compound; symmetry; method; result
AlGaInZr; Pmmm, #47; r2SCAN+SOC; "mean density of states in a window of roughly ±0.2 eV centred on EF 0.388 states/eV per atom; average band velocity magnitude at EF 6.694 10⁵ m/s"
Co4IrNb; F-43m, #216; HSE06; "mean density of states in a window of roughly ±0.2 eV centred on EF 0.448 states/eV per atom; spin polarization near EF -78.71 %; largest local spin magnetic moment μ_spin 2.151 μB"